First-principles data

We ran DFT (PBEsol) on a (001)-oriented GeSc surface (Pnma) (10.8 Å thick film) and found that its surface energy is 1.78 J/m2.

We ran HSE06 hybrid DFT on PdTe8TiZr2 (Pm) and found that its density of states within about 0.4 eV of the Fermi level is 0.304 states/eV per atom.

We ran HSE06+D3(BJ) on Mo3Se7TeTi (P1) and found that its density of states within about 0.4 eV of the Fermi level is 0.191 states/eV per atom.

We ran HSE06 hybrid DFT on a (11-20)-oriented CuLaRhZn surface (R3m) (6.4 Å thick film) and found that its density of states within about 0.2 eV of the Fermi level is 0.374 states/eV per atom.

When a thin (001)-oriented layer of Hf2IrPd (about 9 Å thick, orientation given in the ordered crystal's axes, with nickel in place of the outermost iridium) is calculated with DFT (PBEsol), the mean distance to the nearest neighbour is 2.631 Å, the height between the outermost atoms is 6.583 Å and the distance from a replaced site to the nearest atom of the rest of the film is 2.602 Å.

We ran PBEsol+DMFT on bromine incorporated on the carbon sublattice (site 2 of 3) in C5Ti8 (R-3m) (on 1 of 10 sublattice sites) and found that its largest lasting moment of a d shell in the paramagnet is 0.118 μB and its largest instantaneous moment of a d shell is 1.591 μB.

When a (110)-oriented ordered Hf0.5Ti0.5Si2 surface (Pmma) (7.6 Å thick film) is calculated with HSE06 hybrid DFT, the work function is 4.23 eV.

We ran TM on indium incorporated on the copper sublattice in eta-carbide-type Cu2OTi4 (on 1 of 8 sublattice sites) and found that its density of states within about 0.4 eV of the Fermi level is 0.863 states/eV per atom, its spin polarisation near the Fermi level is -6.06 %, its net spin moment of the cell is 2.399 μB and its largest spin moment on one atom is 0.291 μB.

When a (010)-oriented Al3CoIrNi surface (Amm2) (4.1 Å thick film) is calculated with PBEsol+DMFT, the largest lasting moment of a d shell in the paramagnet is 0.760 μB, the largest instantaneous moment of a d shell is 1.526 μB and the mass enhancement of the quasiparticles is 1.783.

When a neutral iodine antisite on the chlorine site in Cl2I4Rb2Th (C2/m) (36-atom host supercell) is calculated with HSE06 hybrid DFT, the theoretical widest gap near the Fermi level is 4.162 eV and the theoretical gap between filled and empty levels is 4.162 eV.

When neutral interstitial boron in CuGa4Ir3Sr2 (P-4m2) (30-atom host supercell) is calculated with r2SCAN meta-GGA, the largest shift of a host atom is 0.515 Å.

When Al7Ni (Fm-3m) is calculated with r2SCAN meta-GGA (remark: doubtful), the density of states within about 0.4 eV of the Fermi level is 0.443 states/eV per atom.

When the (001) surface of RaAg2SiSe4 (I222) (12.5 Å film) is calculated with DFT (PBEsol), the surface energy is 0.30 J/m2.

When a neutral indium antisite on the antimony site (site 1 of 2) in InSb4Te7 (P-3m1) (36-atom host supercell) is calculated with DFT-LDA, the density of states within about 0.4 eV of the Fermi level is 0.248 states/eV per atom.

When In2Ti2O7 (C2/m) is calculated with WC, the theoretical widest gap near the Fermi level is 3.192 eV and the theoretical gap between filled and empty levels is 3.192 eV.

We ran PBEsol+DMFT on Mn3In2Al (P2/m) and found that its largest lasting moment of a d shell in the paramagnet is 3.322 μB and its largest instantaneous moment of a d shell is 3.506 μB.

We ran r²SCAN+SOC on a (110)-oriented BaMg3 surface (Fm-3m) (16.5 Å thick film) and found that its work function is 2.59 eV.

When a (10-10)-oriented MnSn2Y6 surface (P-62m) (7.0 Å thick film) is calculated with HSE06 hybrid DFT, the density of states within about 0.2 eV of the Fermi level is 0.434 states/eV per atom, the spin polarisation near the Fermi level is -52.62 % and the largest spin moment on one atom is 4.319 μB.

When lithium incorporated on the aluminum sublattice in purple plague (Al2Au) (Fm-3m) (on 1 of 32 sublattice sites) is calculated with r2SCAN meta-GGA (remark: doubtful), the density of states within about 0.4 eV of the Fermi level is 0.334 states/eV per atom.

When a neutral O vacancy (site 2 of 3) in Y2ZrO5 (C2/c) (32-atom cell, from the pure elements) is calculated with HSE06 hybrid DFT, the formation energy is 6.79 eV.

When I substituting for Se (site 2 of 4) in HfZrSn2Se8 (P-3m1) (1 in 24) is calculated with r²SCAN+D3(BJ) (remark: doubtful), the net spin moment of the cell is 0.296 μB and the largest spin moment on one atom is 0.022 μB.

We ran MACE-MPA-0 (machine-learned potential) on RuCu4Ni4 (I4/mmm) and found that its shear modulus (Hill average) is 69.92 GPa, its Young's modulus (Hill average) is 184.2 GPa, its elastic constant C11 is 274.2 GPa, its elastic constant C12 is 88.22 GPa, its elastic constant C13 is 143.4 GPa and its elastic constant C33 is 213.7 GPa.

We ran mBEEF on Sr3LaMgIn3 (R3m) (remark: doubtful: it includes the strain energy of another functional's geometry) and found that its formation energy is -0.42 eV/atom.

We ran HSE06 hybrid DFT on the (100) surface of CsBi2F7 (Cmmm) (14.5 Å film) and found that its electron affinity is 2.50 eV.